| compound | space group | system | theory | remark | result |
|---|---|---|---|---|---|
| a single Mn adatom on Ir(111) under 1.5% of biaxial compression | - | - | DFT (PBEsol) | not checked against measurements | lowest hopping diffusion barrier 0.191 eV |
| B and La co-doped wurtzite AlN (8.33% and 8.33% of cation sites, respectively) | - | stress-free, single Al40B4La4N48 special quasirandom structure, lowest-barrier path found without constraints for polarization reversal in 48 formula units | DFT-LDA | not checked against measurements | transition-state energy for polarization switching, relative to the initial polar state 53.7 meV per formula unit |
| zinc-blende carborundum | - | Fe_{Si}, 3C polytype, charge 0, spin 2, about C3v symmetry, nucleus: Fe with 4 C at 1.97 to 1.99 Å, part of the defect and with the most spin | HSE06 hybrid DFT | may be spin-contaminated | net unpaired spin inside the atomic Voronoi polyhedron 3.628 electrons; s-orbital spin population in the atom's PAW sphere 0.024 electrons; Np↑ − Np↓ in the atom's PAW sphere 0.092 electrons; d-projected spin magnetization within the atom's PAW sphere 3.389 electrons |
| gallium monoarsenide | - | (Ga_{As}–Ga_{As}) defect complex, charge -2, atom: As with 4 Ga at 2.40 to 2.46 Å, 3.9 Å from the defect | HSE06 ΔSCF on r2SCAN geometries | such values missed their lab check; one k-point can split like atoms by about 0.3 eV | As 3d binding energy shift with respect to the pristine bulk -0.73 eV |
| amorphous HfO2 on amorphous InGaZnO4 | - | Ga atom (bonded to 3 O at 1.83 to 1.94 Å and 1 In at 2.64 Å; 2.3 Å from the defect's centre; 6.8 Å into the amorphous InGaZnO4 from the other interface) at an O vacancy with added 2 H (charge +2; 5.1 Å into the amorphous InGaZnO4 from the interface) in a stack | HSE06 hybrid DFT | one small model of the interface; includes a wider rearrangement of the stack; the passivant doesn't stay bonded at the defect | Ga IAO charge (ground state) 0.67 e |
| non-crystalline In-Zn oxide of metal composition In:Zn = 2:1 | - | O atom (bonded to 3 In and 1 Zn; 3.08 Å from the defect) at interstitial H (charge -1; as a hydroxyl; nearest metals Zn at 2.4 Å, Zn at 2.7 Å, Zn at 2.7 Å, In at 2.8 Å and In at 2.9 Å) | LAK on r2SCAN geometries | such values missed their lab check; a learned potential made the glass; it may ionize in a larger cell; metals trap two of the electrons, and in HSE06 such forms are almost never as stable as charge +1; includes a lasting rearrangement of the glass | oxygen-17 quadrupolar coupling C_Q 2.54 MHz |
| β-trisilicon tetranitride | - | (Ti_{Si}–H_{i}) defect complex, lowest formation energy configuration for each q | r2SCAN meta-GGA | not checked against measurements | algebraically smallest eigenvalue of Pij, the elastic dipole tensor, in the +1 charge state with EF at the valence-band edge (positive if the crystal expands) 11.4 eV; middle of the three eigenvalues of the elastic dipole P, charge state q = +1, Fermi level pinned at the VBM, P > 0 for expansion 14.7 eV; largest eigenvalue of the defect force-dipole tensor at charge +1, with the Fermi level at the valence band edge (positive when the defect expands the lattice) 16.5 eV |
| one Nb atom on a free-standing pristine PtS2 monolayer with the octahedral 1T structure | - | - | rev-vdW-DF2 on r2SCAN+rVV10 geometries | the same calculation in r2SCAN+rVV10 missed its lab check; at its deepest site the atom has taken the place of one Pt, which it pushed off | Eb at the lowest-energy site, relative to the free atom (positive = bound) 6.91 eV |
| zinc monoxide | - | Os_{Zn}, lowest formation energy configuration for each q | HSEsol | not checked against measurements | (3+/2+) charge transition level above the VBM 0.85 eV; pressure coefficient of ε(+3/+2) − EV -37 meV/GPa; d[EC − ε(+3/+2)]/dP 52 meV/GPa |
| monoclinic hafnium(IV) oxide | P21/c | (Ti_{Hf}–Y_{Hf}) defect complex, spin-1/2 center with charge 0 and roughly C1 symmetry | DD-PBE0 on HSE06 geometries | a lower, rearranged state exists | total spin population on the Hf atoms -0.03 electrons; total spin population on the O atoms 1.04 electrons; total spin population on the Ti atoms -0.02 electrons; total spin population on the Y atoms 0.01 electrons |
| ferroelectric Pca2_1 ZrO2(111) film sandwiched between Ru(0001) electrodes under short-circuit conditions | - | 8 cation layers, hexagonal close-packed Ru strained into lattice match with the film, sharp-interface monodomain model, P relative to Fm-3m fluorite | TASK on r2SCAN+rVV10 geometries | the same calculation in HSE06 missed its lab check | EC − EF at the interface that the polarisation points away from 1.96 eV; Φn (P pointing toward the interface) 2.24 eV; EF − EV at the interface that the polarisation points away from 3.13 eV; hole injection barrier at the electrode to which the polarization points 2.85 eV |
| zirconium disilicide | Cmcm | C_{i} diffusion | r2SCAN+rVV10 on rescaled r2SCAN geometries | not checked against measurements; the barrier within one plane is at rougher settings; one hop wasn't confirmed by a DFT saddle, so a barrier may be higher | migration energy Em within the (010) plane excluding ZPE 1.21 eV; energy barrier to diffusion parallel to the (010) plane with zero-point vibrational energy from r2SCAN 1.17 eV |
| orthorhombic HfO2 (Pbcn, nonpolar) doped with 3.12 cation% Y and 1.56 anion% H | - | zero stress, one Hf31YO63H special quasirandom structure (SQS) | r2SCAN+rVV10 | - | effective coordination of H atoms 2.9; average bond length of H 2.122 Å |
| wurtzite AlN | P63mc | Ga on Al's site next to S on N's site, charge 0, spin 1/2, about Cs symmetry, nucleus: Al with 4 N at 1.87 to 1.90 Å, 4.93 Å from the atom with the most spin, mean of 2 alike | DD-PBE0 on HSE06 geometries | - | ²⁷Al nuclear quadrupole coupling constant (NQCC) 2.28 MHz; net unpaired spin inside the atomic Voronoi polyhedron 0.009 electrons |
| CpH adsorbed on Al-terminated D023-ZrAl3(110) | - | - | rev-vdW-DF2 | - | smallest bond length between C of the adsorbate and Al of the surface 2.10 Å; longest intra-adsorbate C-C bond length 1.53 Å |
| the reaction BHI2* → BHI* + I* on Mo(110) | - | - | r2SCAN+rVV10//rev-vdW-DF2 | not checked against measurements | reaction energy with each species adsorbed separately -3.55 eV |
| TaN(100) (cubic, clean, distorted) | - | C atom (bonded to 3 H and C) of intact adsorbed BuSH, surface coverage 0.65 nm⁻² | RPBE ΔSCF on r2SCAN+rVV10 geometries | its lab check passed, but had no case like this; the thin slab distorts; the surface is metastable, as it has a lower form; the slab is probably too thin, so it may be 0.4 eV off; the hole is probably overscreened in this small cell | C 1s binding energy (referenced to the Fermi level, calibrated to one measured line) 285.88 eV |
| CuAu-I ordered InGaAs2 | P-4m2 | Hg on Ga's site, an ordered alloy, in its lowest form at each charge | HSE06 hybrid DFT | not checked against measurements | change in defect formation energy at -1.5% volumetric strain under hydrostatic deformation, charge state -1, Fermi level at the VBM 62 meV; change in defect formation energy at +1.5% volumetric strain under hydrostatic deformation, charge state -1, Fermi level at the VBM -60 meV; change in defect formation energy at -2% biaxial strain in the (001) plane for charge state -1, with the Fermi level at the VBM 31 meV; change in defect formation energy at +2% biaxial strain in the (001) plane for charge state -1, with the Fermi level at the VBM -84 meV; formation enthalpy change of the defect in charge state -1 with uniaxial loading along the tetragonal-cell [100] direction to -1% strain, Fermi energy at the valence-band edge -30 meV; formation enthalpy change of the defect in charge state -1 with uniaxial loading along the tetragonal-cell [100] direction to +1% strain, Fermi energy at the valence-band edge -46 meV |
| germanium adatom on magnesium (0001) | - | - | transition-state theory on PBEsol with r2SCAN+rVV10's prefactor | the same calculation in r2SCAN+rVV10 missed its lab check on barriers | k_hop per path along the easiest direction (T = 25 °C) 3.8e+10 s⁻¹; k_hop per path along the easiest direction (T = 100 °C) 8.9e+10 s⁻¹ |
| ordered Hf0.5Zr0.5O2 | Pc | (La_{Hf}–Ti_{Hf}) defect complex, ordered alloy, ground-state structure in each charge state | r2SCAN meta-GGA | the pair may not be bound; the supercell may bias an open shell's anisotropy; not checked against measurements | linear strain dependence of the formation energy under in-plane biaxial tension on (001), defect charge -2, Fermi level pinned at the valence band edge -226 meV/%; strain derivative of the defect formation energy under uniaxial tension along [100], charge state -2, Fermi level at the VBM -30 meV/% |
| amorphous In-Ga-Zn-O (In:Ga:Zn = 3:1:2) | - | O atom (neighbours Zn at 1.99 Å (which has 4 O), In at 2.14 Å (6 O), In at 2.23 Å (6 O), In at 2.25 Å (5 O)), sample 5, generated by quenching, no defect introduced, smeared by 1 eV, energy axis anchored to the peak position measured for ZnO | r2SCAN with half a core hole | such values missed their lab check; a learned potential made the glass | O K-edge XANES onset energy at σ = 0.25 Mb 531.42 eV; absorption-weighted mean photon energy ⟨E⟩ at the O K edge from 528 to 548 eV 538.64 eV; energy position of peak 1 of 3 in the O K-edge X-ray absorption near-edge structure 533.3 eV; E_peak (O K-edge XAS, 2nd of 3 peaks) 538.6 eV; O K-edge XANES peak position (peak 3 of 3) 546.2 eV |
| transition state for the gas-phase ligand-exchange reaction MoO2I2 + TiCl4 → MoO2ClI + TiCl3I | - | step 2 of 2 on the singlet surface | ωB97X-D3(BJ) | - | Mo-I internuclear distance for the bond broken in going from reactants to products 3.23 Å; Mayer bond order (MBO) of the Mo–I bond cleaved during the reaction 0.29; Ti-Cl internuclear distance for the bond broken in going from reactants to products 3.07 Å; Mayer bond order (MBO) of the Ti–Cl bond cleaved during the reaction 0.15; d(Mo–Cl) for the bond formed by the reaction 2.31 Å; Mayer bond order of the Mo–Cl bond formed in the reaction 0.86 |
| hafnium(IV) carbide | Fm-3m | [111] tensile deformation with full transverse and shear relaxation | r2SCAN meta-GGA | - | [1-10] lateral strain at a longitudinal tensile strain of 15% -2.0 % |
| amorphous In-Ga-Zn-O (In:Ga:Zn = 1:1:4) | - | O atom (bonded to 1 In, 1 Ga and 2 Zn; 3.72 Å from the defect) at interstitial H (charge +1; as a hydroxyl; nearest metals Zn at 2.4 Å, In at 2.5 Å, Zn at 2.5 Å, In at 2.6 Å and Zn at 2.7 Å) | r2SCAN meta-GGA | such values missed their lab check; a learned potential made the glass; includes a lasting rearrangement of the glass | oxygen-17 quadrupolar coupling C_Q 3.61 MHz; quadrupolar asymmetry 0.36 |